| Compound | Functional | Remark | (0/+) donor level above the valence band [eV] | (0/+) donor level below the conduction band [eV] | ε(+1/0) vs. vacuum [eV] | (-/0) acceptor level above the valence band [eV] | (-/0) acceptor level below the conduction band [eV] | ε(0/-1) vs. vacuum [eV] |
|---|---|---|---|---|---|---|---|---|
| H adatom on free-standing monolayer GaSe | r2SCAN+rVV10 | the same atoms are lower as another defect; one charge is never the lowest in HSE06 (negative U); such values missed their lab check | 1.53 | 1.06 | -4.55 | 1.60 | 0.99 | -4.48 |